Simulation summary

Task: estimate the PBEsol at r2SCAN's lattice result for the B$_\text{Al}$–Be$_\text{Al}$ complex in w-aluminum nitride (defect charge 0, C1 point symmetry).
Answer: mean distance from B to 3 N neighbours (for the defect's B) 1.625 Å and mean distance from Be to 3 N neighbours (for the defect's Be) 1.705 Å